DFT results

Within DFT-HSE06, Hf$_{\mathrm{La}}$–O$_{\mathrm{i}}$ in hexagonal La$_{2}$O$_{3}$ (P$\bar{3}$m1) (remark: the host may rearrange around Hf_La–O_i(-3)) is found to have a net spin moment at charge -3 of 2 μ_B.
P$_{\mathrm{Si}}$–N$_{\mathrm{i}}$ in 4H-CSi (P6$_{3}$mc) was studied in DFT-HSE06, where its net spin moment at charge +2 equals 0 μ_B, its net spin moment at charge +1 equals 1 μ_B and its net spin moment at charge 0 equals 0 μ_B.
The point defect Cu$_{\mathrm{i}}$ in Si was studied in DFT-HSE06, where its net spin moment at charge +1 equals 0 μ_B and its net spin moment at charge 0 equals 1 μ_B.
Within DFT-HSE06, the point defect La$_{\mathrm{Hf}}$ in monoclinic HfO$_{4}$Zr (Pc) (compositionally ordered alloy) is found to have a net spin moment at charge 0 of 1 μ_B and a net spin moment at charge -1 of 0 μ_B.